DFT results

Task: estimate the r²SCAN with HSE06 band edges result for an Y vacancy defect (VY) in Y$_{3}$Cu$_{3}$Sb$_{4}$ (space group I-43d) (in the growth environment that most promotes this defect).
Answer: formation energy in the 0 charge state with the Fermi level at the valence band maximum 1.91 eV, formation energy in the -1 charge state with the Fermi level at the valence band maximum 1.92 eV and formation energy in the -3 charge state with the Fermi level at the valence band maximum 2.40 eV